Computed values

compound, symmetry, functional, result
Ba₄BiTe₂, "I4₁/amd, tetragonal", r2SCAN+rVV10, shortest Ba–Te bond length 3.41 Å; shortest Ba–Bi bond length 3.51 Å
Ge₂MoO₆, "C2/c, monoclinic", r2SCAN+U, Curie point Tc 22 K; mean-field ordering temperature 60 K; paramagnetic Curie–Weiss temperature 60 K; spin-wave bandwidth 31 meV; spin-wave stiffness constant D 22 meV Å²; exchange stiffness 0.15 pJ/m